Calculated properties

* wurtzite ZnO with Li on 8.33% of the cation sites and In on 8.33% of the cation sites, stress-free, one quasi-random Zn40Li4In4O48 cell, single domain: r2SCAN+rVV10 (remark: not checked against measurements) e33 piezoelectric coefficient 1.39 C/m², e31 piezoelectric coefficient -0.74 C/m², e15 piezoelectric coefficient -0.53 C/m², e31,f piezoelectric coefficient of a substrate-clamped film -1.56 C/m²
* polar orthorhombic (Pca21) HfO2 with Er on 12.5% of the cation sites and compensating vacancies on 3.12% of the O sites, stress-free, one quasi-random Hf28Er4O62 cell, single domain, axis 1 the long one and 3 along the polarization as counted from fluorite: DFT (PBEsol) (remark: not checked against measurements) e33 piezoelectric coefficient -0.60 C/m², e31 piezoelectric coefficient 0.07 C/m², e32 piezoelectric coefficient -0.98 C/m², e15 piezoelectric coefficient 0.27 C/m², e24 piezoelectric coefficient 0.70 C/m²
* Al0.67Sc0.33N (wurtzite), Mg content 8.33% and Hf content 8.33% of cation sites, stress-free, one quasi-random Al24Sc16Hf4Mg4N48 cell, single domain: r2SCAN meta-GGA (remark: not checked against measurements) e33 piezoelectric coefficient 3.21 C/m², e31 piezoelectric coefficient -0.76 C/m², e15 piezoelectric coefficient -0.17 C/m², e31,f piezoelectric coefficient of a substrate-clamped film -3.64 C/m²
* wurtzite AlN with Zn on 8.33% of the cation sites and Hf on 8.33% of the cation sites, (0001) film at -3% biaxial strain, one quasi-random Al40Zn4Hf4N48 cell, single domain: DFT (PBEsol) (remark: not checked against measurements) e33 piezoelectric coefficient 1.31 C/m², e31 piezoelectric coefficient -0.85 C/m², e15 piezoelectric coefficient -0.57 C/m², e31,f piezoelectric coefficient of a substrate-clamped film -1.28 C/m²
* w-AlN:La with La at 8.33% of cation sites, (0001) film at -3% biaxial strain, one quasi-random Al44La4N48 cell, single domain: r2SCAN meta-GGA (remark: not checked against measurements) e33 piezoelectric coefficient 0.97 C/m², e31 piezoelectric coefficient -0.71 C/m², e15 piezoelectric coefficient -0.64 C/m², e31,f piezoelectric coefficient of a substrate-clamped film -0.99 C/m²
* hafnium-doped wurtzite Al0.75Sc0.25N (12.5% of the cation sites) with 4.17% compensating cation vacancies, stress-free, one quasi-random Al28Sc12Hf6N48 cell, single domain: DFT-LDA (remark: not checked against measurements) e33 piezoelectric coefficient 3.58 C/m², e31 piezoelectric coefficient -0.77 C/m², e15 piezoelectric coefficient -0.17 C/m², e31,f piezoelectric coefficient of a substrate-clamped film -3.58 C/m²
* wurtzite AlN doped with In (8.33% of all cation sites), with the dopants restricted to alternating c-planes, stress-free, Al44In4N48 cell, single domain: r2SCAN meta-GGA (remark: not checked against measurements) e33 piezoelectric coefficient 1.38 C/m², e31 piezoelectric coefficient -0.57 C/m², e15 piezoelectric coefficient -0.32 C/m², e31,f piezoelectric coefficient of a substrate-clamped film -0.96 C/m²
* GaN (wurtzite), Mg content 12.5% and Ti content 12.5% of cation sites, stress-free, one quasi-random Ga36Mg6Ti6N48 cell, single domain: HSE06 hybrid DFT (remark: not checked against measurements) e33 piezoelectric coefficient 1.04 C/m², e31 piezoelectric coefficient -0.40 C/m², e15 piezoelectric coefficient -0.22 C/m², e31,f piezoelectric coefficient of a substrate-clamped film -0.76 C/m²
* wurtzite-type Al0.75Sc0.25N doped with hafnium on 2.08% of the cation sites and carbon on 2.08% of the anion sites, stress-free, one quasi-random Al35Sc12HfCN47 cell, single domain: DFT (PBEsol) (remark: not checked against measurements) e33 piezoelectric coefficient 2.57 C/m², e31 piezoelectric coefficient -0.77 C/m², e15 piezoelectric coefficient -0.26 C/m², e31,f piezoelectric coefficient of a substrate-clamped film -2.35 C/m²
* polar orthorhombic (Pca21) ZrO2, (111) film at +3% biaxial strain, single domain, axis 1 the long one and 3 along the polarization as counted from fluorite: DFT (PBEsol) (remark: not checked against measurements) e33 piezoelectric coefficient -1.98 C/m², e31 piezoelectric coefficient -3.41 C/m², e32 piezoelectric coefficient -2.62 C/m², e15 piezoelectric coefficient -0.47 C/m², e24 piezoelectric coefficient 0.92 C/m²